Formula & Space group & System & Theory & Remark & Result \\
\hline
indium zinc oxide (amorphous, 1 In per 2 Zn) & - & Zn atom (bonded to 4 O at 1.94 to 2.27 Å), sample 3, generated by quenching, no defect introduced & r²SCAN with semicore states & such values missed their lab check; a learned potential made the glass & ⁶⁷Zn quadrupolar coupling constant C_Q 36.4 MHz \\
Al(CH$_3$)$_3$* dissociation to Al(CH$_3$)$_2$* and CH$_3$* on the Al-terminated Al$_3$Ta(110) surface at a precoverage of 8.6 Cl nm⁻² & - & 1.4 nm² surface supercell & harmonic transition-state theory on rev-vdW-DF2 & this method missed its lab check on clean surfaces' barriers; the surface itself rearranges; the layer rearranges into a lower form than its reference; the layer has a lower arrangement that the search missed; counts from the reactant's rearranged layer; the top may be too high, as its layer is in a higher form than the reactant's; may include a further rebuilding of the surface; only an estimate, as no saddle converged & log10(k$_f$/s⁻¹) at 200 °C 2.3; log10(k$_f$/s⁻¹) at 300 °C 3.9; log10(k$_f$/s⁻¹) at 400 °C 5.0 \\
3C-SiC & F-43m & Ag on Si's site, net spin 2 μB at charge -1 and 1 μB at charge -2 & DD-r²SCAN & the spin is unsure & configuration-coordinate difference ΔQ between the q = -1 and q = -2 equilibrium geometries 0.71 amu^½ Å; max. atomic displacement, -1/-2 0.04 angstrom \\
hydrogen–oxygen-vacancy complex in the vicinity of the Si(001)–Si$_4$O$_5$N$_2$ interface & - & depth in Si = 0.6 Å, relative to interface 2 & HSE & one site in one model; a nearby site is lower; a lower state of another sort isn't counted; this method missed its lab check & +1/0 trap level above the silicon valence band edge 0.61 eV \\
Ge(100)-(2×1), with one OH and one H on each dimer, and every OH on the same side of the row & - & surface Ge atom (bonded to 3 Ge, and to Cl of the adsorbate; 1.7 Å below the adsorbate-free surface's top heavy atom) beside reacted HCl (split into Cl (on Ge) and H2O (with OH from the slab, with no bond to the surface)), coverage 0.78 per nm² & r²SCAN+rVV10 & other products may be lower & minimum bond distance r$_{min}$(Ge–Ge) 2.44 angstrom; maximum Ge–Ge bond length 2.50 angstrom; d(Ge–Cl_ads) 2.23 angstrom \\
CoCl$_2$ on Si-precovered (16.1 nm⁻²), Si-terminated CoSi$_2$(111) & - & 1.12 nm² surface supercell & optB88-vdW//rev-vdW-DF2 & the same calculation in rev-vdW-DF2 missed its lab check on clean surfaces; it may split as it lands & energy of adsorption (negative = exothermic) -3.29 eV; change in E$_{ads}$ with respect to the pristine surface (positive = less strongly bound) 0.08 eV \\
reaction Ru(PhEt)(chd)* → Ru(chd)* + PhEt* on Ru(10-15) precovered with 1.2 PhEt per nm² & - & 1.69 nm² cell, PhEt: ethylbenzene, chd: 1,3-cyclohexadiene & r²SCAN+rVV10//rev-vdW-DF2 & the same calculation in rev-vdW-DF2 missed its lab check on clean surfaces' barriers; the saddle has no imaginary mode on a rigid slab; the clean surface's value is doubtful & transition-state destabilization relative to the clean surface, both energies referenced to the gas (positive = less stable) 0.79 eV \\
CH$_3$CH$_2$I* dissociation to CH$_3$CHI* and H* on Rh(111) with 1.9 preadsorbed methylcyclopentadienyl groups per nm² & - & 1.57 nm² surface supercell & RPBE//rev-vdW-DF2 & only an estimate, as no saddle converged; the clean surface's cell may differ in width; the clean surface's value is doubtful; further bonds break past the saddle; the top lies below the separated reactants or products & transition-state destabilization relative to the clean surface, both energies referenced to the gas (positive = less stable) 0.53 eV \\
HfO2 & Pca21 & Mg on Hf's site next to Mg on Hf's site, charge -1, spin 1/2, about C1 symmetry, nucleus: O with 1 O at 1.33 Å, 2 Mg at 2.25 to 2.30 Å and 1 Hf at 2.50 Å, 1.33 Å from the atom with the most spin & HSE & this charge is never the stable one; the electron may be partly the host's own; the sign means little, as η is near 1 & ¹⁷O nuclear quadrupole coupling e²Qq/h 16.1 MHz; asymmetry parameter of the electric-field-gradient (EFG) tensor 0.90 \\
beta-gallium oxide & C2/m & complex of a missing Ga atom and substitutional S on the O site, Ga site: 4-fold O coordination, mean distance 1.84 Å, O site: 3-fold Ga coordination, mean distance 1.87 Å, net moment 1 μB (q = +2) and 0 μB (q = +1), metastable geometry for q = +1 & HISS & it has rearranged away from the named sites; one charge is never the lowest (negative U); the same atoms are lower as another defect; the host also self-traps holes; such values missed their lab check & vertical emission energy for recombination of a valence band hole with the defect in charge state +1 1.93 eV \\
alpha-cristobalite SiO$_2$ (101) surface carrying 4.9 × 10¹⁴ single silanols/cm² & - & band of the umbrella of CH3 bonded to Si (3 modes per cell) at the reacting site before the step O-SiMe3* + SiH(NMe2)3 → O-SiH(NMe2)2* + SiMe3(NMe2) (earlier: SiMe3(NMe2) binds at O-H and loses NMe2 as HNMe2), 1.6 nm² supercell & r²SCAN+rVV10 & not checked against measurements & I$_{IR}$ per cell (E ⊥ surface) 19 km/mol \\
gallium nitride & - & complex of substitutional Si on the Ga site and substitutional Mn on the Ga site, charge 0, Cs symmetry, local vibrational mode: the 2nd highest of 8 & PBEsol at r²SCAN's lattice & may lie within the host's longitudinal optical band & harmonic vibrational frequency 754 cm^-1 \\
a-Al$_2$O$_3$ (7.2 OH/nm²) & - & O atom (bonded to H and C; accepting an H bond from O, donating 2 H bonds to O) of intact adsorbed 2,2,6,6-tetramethyl-3,5-heptanedione (enol), θ = 0.45 nm⁻² & HSE06 ΔSCF on r²SCAN+rVV10 geometries & its lab check passed, but had no case like this; one small patch, and a learned potential made the glass; the surface is metastable, as it has a lower form & BE(O 1s) relative to E$_{vac}$ of the surface prior to adsorption (single-line experimental calibration) 538.90 eV; O 1s CLS relative to the substrate component 2.91 eV \\
transition state for gas-phase addition of HF to RuOF$_4$ to form Ru(OH)F$_5$ & - & triplet pathway & ωB97X-D3(BJ) & spin-contaminated & length of the H-F bond being cleaved 1.17 angstrom; Mayer bond order (MBO) of the H–F bond being broken 0.46; Ru-F distance (forming bond) 2.03 angstrom; forming-bond Ru-F Mayer BO 0.51; H-O distance (forming bond) 1.25 angstrom; forming-bond H-O Mayer BO 0.46 \\
amorphous multicomponent oxide with In, Ga and Zn cations in a mole ratio of 4:1:1 & - & hydroxyl's O at an O vacancy holding two H (charge +2) & HSE06 ΔSCF on r²SCAN geometries & a learned potential made the glass; without the cell's charged background, about 0.2 eV higher per unit of positive charge; some sites aren't minima in HSE06; some sites include a lasting rearrangement of the glass & mean O 1s core-level binding-energy shift over 7 sites (relative to the O mean in the defect-free film) 1.65 eV; O 1s BE shift vs. the defect-free film's O mean (lowest of 7 sites) 1.24 eV; O 1s BE shift vs. the defect-free film's O mean (highest of 7 sites) 2.05 eV \\
P21/c monoclinic phase of Hf$_{0.5}$Zr$_{0.5}$O$_2$ with Ti dopants occupying 12.5% of cation sites & - & in-plane lattice fixed to the polar phase's (111) plane at +2% biaxial strain, most stable orientation of this phase, one Hf$_{14}$Zr$_{14}$Ti$_4$O$_{64}$ special quasirandom structure & GGA-PBEsol & not checked against measurements & minimum pseudocubic lattice parameter 4.906 angstrom; b$_{pc}$ (a$_{pc}$ ≤ b$_{pc}$ ≤ c$_{pc}$) 5.087 angstrom; pseudocubic long-axis length 5.280 angstrom \\
non-crystalline SiCN hydrogenated to 21 at.% H (cell formula Si$_{46}$N$_{32}$C$_{26}$H$_{28}$) & - & reaction Si-H + HBr → Si-Br + H2 of one molecule with one Si-H bond, at one 1.49 Å bond picked for a low transition state, with the attacked Si bonded to H at 1.49, N at 1.81, C at 1.94 and C at 2.13 Å, and the leaving H to 1 Si, at the transition state & r²SCAN+rVV10 & the glass is a bond-switching model; the highest of 2 saddles & atoms-in-molecules (AIM) charge on the Si undergoing attack 2.58 e; AIM charge on the departing hydrogen atom -0.07 e; QTAIM charge of the molecule's Br atom -0.74 e; transferred-H Bader charge 0.03 e \\
indium gallium oxide (amorphous, 1 In per 5 Ga) & - & In atom (bonded to 5 O; to 4 O without the defect; 3.26 Å from the defect) at an O vacancy (charge +2; the missing O was bonded to 1 In and 2 Ga; nearest metals In at 1.9 Å, Ga at 2.0 Å, Ga at 2.6 Å, Ga at 2.7 Å and In at 3.3 Å) & r²SCAN & not checked against measurements; a learned potential made the glass; includes a lasting rearrangement of the glass; without the cell's charged background, about 0.2 eV higher per unit of positive charge; with the core hole its sign may differ & initial-state In 1s binding energy relative to the average for indium in the defect-free film 0.34 eV; initial-state In 1s core-level binding energy shift relative to the same atom in the defect-free structure 0.28 eV \\
($\bar{1}$11) face of bare monoclinic ZrO$_2$ & - & ordered monolayer of the alcohol C8H18O (R-OH → RO* + H*, R = octyl, H* on a surface anion) & r²SCAN+rVV10 on rev-vdW-DF2 geometries & not checked against measurements; a small difference, which magnifies errors; at one density or more, protons moved, so the layer isn't quite the equation's product & ΔE$_{rxn}$ per additional molecule for a coverage change from 2.25 to 4.51 nm⁻² (exothermic if negative) -1.7 eV \\
reaction N$_2$H$_4$* → 2 NH$_2$* on Ir(111) precovered with 1.9 (EtCp) per nm² & - & 1.61 nm² surface supercell & r²SCAN+rVV10//rev-vdW-DF2 & the same calculation in rev-vdW-DF2 missed its lab check on clean surfaces' barriers; any barrier to entering the layer is left out & apparent activation barrier, referenced to the gas-phase reactant -1.06 eV \\
Re_5/ML-MoS$_2$ (ML = monolayer) & - & lowest-energy structure found, unreacted with the surface & rev-vdW-DF2 & the same calculation in r2SCAN+rVV10 missed its lab check; the intact adatom is only metastable & island binding energy per atom with respect to well-separated adatoms (> 0 if bound) 3.02 eV \\
cyclo[C(CH$_2$CH$_3$)(SiI)CHCHCHCH](ads) → EtCp(ads) + SiI(ads) on NiSi(010) with Ni/Si termination (b < a < c setting) & - & - & harmonic transition-state theory on RPBE//rev-vdW-DF2 & - & log10(k$_f$/s⁻¹) at 200 °C 5.1; log10(k$_f$/s⁻¹) at 300 °C 6.8; log10(k$_f$/s⁻¹) at 400 °C 8.0; log10 of the reverse reaction rate per site in s⁻¹ at unit coverages and 300 °C 1.3 \\
fluorinated rutile SnO2(110), with 4.7 terminal F and 4.7 bridging F per nm² & - & etch step *SnF2 + HCl(g) → *SnF2-Cl + H (on 1 O) (HCl splitting its H-Cl bond), at a site with one Sn that starts bonded to O at 2.02, O at 2.02, O at 2.03, O at 2.03, F at 2.08 and F at 2.08 Å, 1.29 nm² cell & r²SCAN+rVV10 & may be too low, as electrons may enter the slab's coarsely sampled conduction band; sensitive to the slab's thickness & ΔZPE‡ (relative to the adsorbed state) -0.01 eV; zero-point contribution to the adsorption energy of the reactant 0.03 eV \\
amorphous In-Ga-Zn oxide (In:Ga:Zn = 1:2:1) & - & In atom (with a share of the trapped electrons; neighbours O at 2.10, 2.19, 2.25 and 2.30 Å; nearest metal Ga at 2.67 Å; 1.52 Å from the defect) at an O vacancy with one H 3.5 Å away (charge -1; as H on metal; the missing O was bonded to 1 In and 2 Ga; the metals nearest to the vacant site are In at 1.5 Å, Ga at 1.7 Å, In at 2.6 Å, Ga at 2.9 Å and Ga at 3.2 Å) & r²SCAN & such values missed their lab check, which had only other elements; a learned potential made the glass; metals trap two of the electrons, and in HSE06 such forms are almost never as stable as charge +1 & ¹¹⁵In nuclear quadrupole coupling constant (C_Q) -365 MHz; EFG tensor asymmetry 0.31 \\